Calculated properties

formula	system	method	remark	initial-state O 1s core-level binding energy shift relative to the O average in the defect-free film [eV]
amorphous InGaZnO4 quenched at 270 K/ps	O atom (neighbours Ga at 1.85 Å (which has 4 O), In at 2.06 Å (5 O), In at 2.14 Å (6 O)), sample 5, generated by quenching, no defect introduced	DFT-r2SCAN	not checked against measurements; a learned potential made the glass	-0.04